When a periodically ordered alloy containing 1 Fe_Al per 8 Al lattice sites in AlN in P6_3mc (wurtzite, charge-neutral Al7FeN8 supercell, space group P3m1, (10-10)[-12-10] shear, other stress components relaxed) is calculated with DFT (r2SCAN), the volume change (at 21% shear strain) is -2.0 %, the volume change (at 22.9% shear strain) is -2.5 %, the volume change (at 24.5% shear strain) is -3.0 %, the volume change (at 26.2% shear strain) is -3.6 % and the volume change (at 28% shear strain) is -4.4 %. When a periodically ordered alloy containing 1 B_Si per 16 Si lattice sites in Si in Fd-3m (electrically neutral F-43m cell of Si15B, tensile test along [111], fully relaxed apart from the imposed strain) is calculated with DFT (r2SCAN), the volume change (at 1% tensile strain) is 0.6 %, the volume change (at 2.5% tensile strain) is 1.4 %, the volume change (at 5% tensile strain) is 2.9 %, the volume change (at 7.5% tensile strain) is 4.6 %, the volume change (at 10% tensile strain) is 6.3 % and the volume change (at 12.5% tensile strain) is 8.4 %.